Formula	Symmetry	Theory	Remark	Energy of formation [eV/atom]
N1 Ti6	P-31m, #162	MS2	doubtful: it includes the strain energy of another functional's geometry	-0.6